Simulation summary

[DFT-HSE06] C6H12CaCoO12 (space group No. 15): calculated bandgap = 4.91 eV
[DFT-HSE06] BaCaAg2Bi2 (space group P-3m1): calculated bandgap = 0.00 eV
[DFT-HSE06] Ac2ZnFeO6 (space group No. 12): calculated bandgap = 0.00 eV
[DFT-r2SCAN] CoRu7 (space group No. 187): calculated bandgap = 0.00 eV
[DFT-HSE06] Mn2V3O8 (space group No. 12): calculated bandgap = 2.20 eV
[DFT-HSE06] KHg2VBr8 (space group No. 2): calculated bandgap = 2.49 eV
[DFT-HSE06] C17H15NS (space group No. 4): calculated bandgap = 3.40 eV
[DFT-HSE06] Mn2RuSe4 (space group No. 12): calculated bandgap = 0.00 eV